Formula  Symmetry  Theory  Remark  Calculated band gap Eg [eV]  expt.
monoclinic Ca2GaO6Ru  #14  hybrid DFT (HSE06)  -  2.4  -
orthorhombic Ag2CuZr  #25  DFT (r2SCAN)  -  0.0  -
BaPd2S4  P21/m  GW (G0W0 from r2SCAN)  -  1.7  -
C15H19NO  P-1  hybrid DFT (HSE06)  -  3.4  -
rhombohedral HfS2  #166  hybrid DFT (HSE06)  -  1.8  HfS2 (C6): band gap 1.96 eV (indirect)
orthorhombic Cu9O48Ta16  #69  DFT (r2SCAN)  -  0.0  -
cubic Al3LaMn  #221  DFT (r2SCAN)  -  0.0  -
tetragonal B2CoFe2  #127  DFT (r2SCAN)  -  0.0  -
triclinic Ba3Ga3N5  #2  hybrid DFT (HSE06)  -  2.3  -
Fe6Co5Ir  Immm  DFT (r2SCAN)  -  0.0  -
triclinic Br10RhY6  #2  hybrid DFT (HSE06)  -  0.5  -
orthorhombic ordered Mg0.75Hg0.25O  #65  hybrid DFT (HSE06)  -  2.1  -
tetragonal As2CuIn3Se2  #115  hybrid DFT (HSE06)  -  0.5  -
triclinic Pt2S6V  #2  hybrid DFT (HSE06)  -  0.9  -
orthorhombic INdO9V2  #57  DFT (r2SCAN)  4f levels left out  2.8  -
Pb2NiWO6  Fm-3m  hybrid DFT (HSE06)  -  3.8  -